DFT results

According to PBEsol, Al4HfTiO10 (Amm2) (-2.4% biaxial strain in the (001) plane) has a calculated energy band gap of 3.1 eV.